Calculated properties

- intermetallic Mg3Ir2RhIn3 (space group #189): HSE06 (remark: doubtful: it includes the strain energy of another functional's geometry) ΔEf -0.41 eV/atom